Computed values

Ru2SiO (P-6m2)
functional: MACE-MPA-0 (machine-learned potential)
E$_{f}$: -0.34 eV per atom

FeCo2Ni (P4/mmm)
functional: DFT (PBE)
E$_{f}$: -0.03 eV per atom

Nb4CN2 (I4/mmm)
functional: vdW-DF-cx
remark: doubtful: it includes the strain energy of another functional's geometry
E$_{f}$: -1.13 eV per atom

tetragonal NbMo (I4$_{1}$/amd, tetragonal)
functional: MACE-MPA-0 (machine-learned potential)
E$_{f}$: -0.07 eV per atom

monoclinic NbW$_{3}$Se$_{8}$ (Pm, monoclinic)
functional: r2SCAN+D3(BJ)
E$_{f}$: -0.60 eV per atom

BaSrMn2O6 (P-6m2), spins ferromagnetic
functional: SCAN
remark: doubtful: it includes the strain energy of another functional's geometry
E$_{f}$: -2.62 eV per atom

Cu2C (Pnnm)
functional: AM05
E$_{f}$: 0.92 eV per atom

HgZnS2 (P3m1)
functional: SevenNet-l3i5 (machine-learned potential)
E$_{f}$: -0.43 eV per atom

WNbS2Se2 (P3m1)
functional: PBE+D3(BJ)
E$_{f}$: -0.88 eV per atom

rhombohedral RbLiNb$_{2}$O$_{6}$ (R32, rhombohedral)
functional: SevenNet-0 (machine-learned potential)
E$_{f}$: -2.36 eV per atom

CoNi (Pm-3m)
functional: DFT (r2SCAN)
remark: doubtful: it includes the strain energy of another functional's geometry
E$_{f}$: 0.13 eV per atom

cubic Ti$_{2}$Ga$_{6}$C (Fm-3m, cubic)
functional: PET-OMat-S (machine-learned potential)
E$_{f}$: 0.26 eV per atom

cubic LiAlIr$_{4}$O$_{8}$ (F-43m, cubic)
functional: DFT (LDA)
remark: doubtful: it includes the strain energy of another functional's geometry
E$_{f}$: -1.23 eV per atom

BaO2Pt (R-3m, #166)
functional: MACE-MPA-0 (machine-learned potential)
remark: doubtful: it relaxed to a cell whose proportions differ from the given one's by over 8%
E$_{f}$: -1.59 eV per atom

monoclinic LiAgCO$_{3}$ (Pm, monoclinic)
functional: MACE-MPA-0 (machine-learned potential)
E$_{f}$: -1.41 eV per atom

orthorhombic GaB$_{3}$N$_{2}$P$_{2}$ (Imm2, orthorhombic)
functional: PBE+D3(BJ)
E$_{f}$: -0.04 eV per atom